Simulation summary

Crystal & Case & Functional & Remark & Initial-state O 1s binding-energy shift (relative to its element's mean in the defect-free film) [eV] & Initial-state O 1s binding-energy shift (relative to the same atom without the defect) [eV] \\
\hline
amorphous InGaZnO4 (cooled at 270 K/ps) & O atom (bonded to 2 In, 1 Ga and 2 Zn; to 2 In, 1 Ga and 1 Zn without the defect; 3.22 Å from the defect) at interstitial H (charge -1; as H on metal; nearest metals Zn at 1.6 Å, Zn at 1.8 Å, In at 2.7 Å, Zn at 3.2 Å and Zn at 3.6 Å) & r2SCAN meta-GGA & not checked against measurements; a learned potential made the glass; the structure isn't a minimum in HSE06; usually not the lowest form at this charge; without the cell's charged background, about 0.2 eV higher per unit of positive charge; with the core hole its sign may differ & 0.45 & -0.03 \\